DFT results

compound	space group	case	method	remark	isotropic ⁹¹Zr hyperfine coupling a [MHz]
monoclinic ZrO2	P21/c	Ir on Zr's site, charge +1, spin 1, about C1 symmetry, nucleus: Zr with 7 O at 2.04 to 2.27 Å, 3.21 Å from the atom with the most spin	DD-PBE0 on HSE06 geometries	hardly checked against measurements for such a metal; the ground state is unsure; the isotropic part is numerically unsure by about 3 MHz; the isotropic part lacks core polarization	-10.8